DFT results

Calculations on a neutral H interstitial in Ca4ZnSn2 (R-3m) (28-atom cell) with r²SCAN yield a largest shift of a host atom of 0.350 Å. Calculations on Ni2Pt4Ti5Zr (Pm) with MACE-MPA-0 (machine-learned potential) yield a bulk modulus of 150 GPa. With DFT-LDA, we obtain for the point defect N_O (site 2 of 2) in Sn2CaO3 (Pnma) (8.33% N) a net spin moment of the cell of 1 μB and a largest spin moment on one atom of 0.484 μB. With r²SCAN+D3(BJ)-ATM+SOC, we obtain for BiAuTe (P213) (remark: doubtful: it includes the strain energy of another functional's geometry) a formation energy of -0.06 eV/atom. With r²SCAN, we obtain for AlAg2BaSe4(010) (I222) (10.7 Å film) a work function of 5.79 eV. With SevenNet-0 (machine-learned potential), we obtain for In6PAs5 (Cm) a transverse speed of sound in a polycrystal of 1.859 km/s and an elastic Debye temperature of 201.7 K. Calculations on PbSn3Os4V4Li4 (P-43m) with PET-MAD-S 1.6+D3(BJ) (machine-learned potential) yield a transverse speed of sound in a polycrystal of 1.613 km/s and an elastic Debye temperature of 222.0 K. With r²SCAN, we obtain for the neutral point defect Vac_Ag in a sheet of AgBrCl (36-atom cell) a density of states within about 0.4 eV of the Fermi level of 0.694 states/eV per atom. With HSE12s, we obtain for Al6Cu3Mn(11-20) (P3m1) (6.1 Å film) a largest spin moment on one atom of 4.365 μB. With MS0, we obtain for Pd5HgP (P4/mmm) a density of states within about 0.4 eV of the Fermi level of 0.449 states/eV per atom. Calculations on Ga2Pd8Ge (Immm) with GGA-PBEsol yield a bulk modulus of 175 GPa. Calculations on Sn6InCu3Au2(10-10) (P-3m1) (3.7 Å film) with HSE12 (remark: doubtful: it includes the strain energy of another functional's geometry) yield a surface energy of 0.52 J/m2. Calculations on the (110) surface of Ti3InAl2 (P4/mmm) (6.1 Å film) with r²SCAN+SOC yield a density of states within about 0.2 eV of the Fermi level of 1.204 states/eV per atom. With r²SCAN, we obtain for the (11-20) surface of BaMoF6 (R-3) (15.9 Å film) a mean distance to the nearest neighbour of 2.025 Å, a distance between the film's outermost nuclei of 15.47 Å and a shortest distance between two atoms of 1.862 Å. With GGA-PBEsol, we obtain for Ni2W(110) (Immm) (10.6 Å film) a work function of 5.13 eV. With r²SCAN, we obtain for Pd substituting for Au in Mg2Y3Au2AgIn (Cm) (1 in 6) a density of states within about 0.4 eV of the Fermi level of 0.628 states/eV per atom. Calculations on Au substituting for Ni in L12 Ni3Ge (Pm-3m) (4.17% Au) with r²SCAN yield a lattice constant a of 3.561 Å, a mean distance from the doped site to its 12 nearest neighbours of 2.594 Å and a change in volume per atom of 2.409 %. Calculations on the neutral point defect Ar_i in InPd2Sr (P63/mmc) (32-atom cell, from the pure elements) with SevenNet-0 (machine-learned potential) yield a formation energy of 0.92 eV. With PBEsol+DMFT, we obtain for cubic perovskite SrFeO3 (Pm-3m) a largest lasting moment of a d shell in the paramagnet of 3.654 μB and a largest instantaneous moment of a d shell of 3.827 μB. Calculations on CdMgSSe(010) (Pm) (6.2 Å film) with HSE yield a mean distance to the nearest neighbour of 2.453 Å, a distance between the film's outermost nuclei of 4.466 Å and a shortest distance between two atoms of 2.370 Å. With HSE, we obtain for a neutral Ba interstitial in Ba2ScZrO6 (Fm-3m) (30-atom cell, from the pure elements) (remark: doubtful: it includes the strain energy of another functional's geometry) a formation energy of 0.76 eV. With r²SCAN+D3(BJ), we obtain for GaIr2Ca2Si (P4mm) a density of states within about 0.4 eV of the Fermi level of 0.380 states/eV per atom. With optB88-vdW, we obtain for a neutral Ca-on-Ir antisite in Ca2TiIr3 (P63/mmc) (36-atom cell, from the pure elements) (remark: doubtful: it includes the strain energy of another functional's geometry) a formation energy of 2.77 eV. Calculations on a neutral H interstitial in TaWV2S8 (P-6m2) (36-atom cell, from the pure elements) with optPBE-vdW (remark: doubtful: it includes the strain energy of another functional's geometry) yield a formation energy of 0.10 eV.